{"formula": "gaseous TeH(NiPr2)⁺", "case": "doublet, cation of: (diisopropylamido)hydridotellurium", "xc": "ωB97X-D3(BJ)", "remark": "the ion is at best metastable", "Te partial atomic charge (Hirshfeld) [e]": 0.49, "q_Hirshfeld(terminal H on central Te) [e]": 0.05, "Hirshfeld charge on the diisopropylamido ligand [e]": 0.46, "Hirshfeld atomic spin population of tellurium": 0.41, "Hirshfeld ρs of the terminal H at the central Te": 0.01, "summed Hirshfeld spin population over the diisopropylamido ligand atoms": 0.58}